Calculated properties

C_O with an additional F near the a-SiO2/a-InGaZnO4 interface, model 2 (4.0 Å into the a-InGaZnO4 from interface 1) was studied in HISS (remark: one site in one model; shallow levels aren't counted; includes a wider rearrangement of the stack), where its stable charge state q at EF = EV (amorphous InGaZnO4) equals 3 e and its defect charge state with the Fermi level at the conduction band edge of amorphous InGaZnO4 equals 1 e.